formula; space group; case; method; remark; result
rhombohedral RhKF6; R-3, no. 148; +2% biaxial strain in the (10-10) plane; HSE06; doubtful: the cells may differ in a second way, such as a distortion that only some of them made, so their differences needn't come from the stated change; calculated band gap 1.88 eV
trigonal Al4Ga3BN8; P3m1, no. 156; -; rMS-RPBEl; -; electron effective mass 0.32 electron masses
monoclinic Y2SSe2; C2/m, no. 12; -; r²SCAN; -; "density 4.395 g/cm³; mean distance to the nearest neighbour 2.781 Å; lattice constant a 6.957 Å; lattice constant b 12.20 Å; lattice constant c 6.859 Å; β of the conventional cell 107.2 °"
In2ZrCl6; P-31m; at 3 GPa; HSE06; -; calculated smallest direct gap 2.305 eV
monoclinic ordered Ti0.75Hf0.25S0.25Se1.75; Cm, no. 8; on the lattice of Sn3HfSSe7; r2SCAN+rVV10; -; "mean distance to the nearest neighbour 2.554 Å; mean distance from the Ti site to its 6 nearest neighbours 2.609 Å"
ZnIn2Se4; R3m; -; r2SCAN+rVV10; doubtful: it includes the strain energy of another functional's geometry; formation energy -0.67 eV per atom
rhombohedral PtHf2Se6; R-3, no. 148; -; LDA; -; calculated smallest direct gap 1.049 eV
tetragonal TaP; I41md, no. 109; -; LDA; -; volume 15.2 Å³ per atom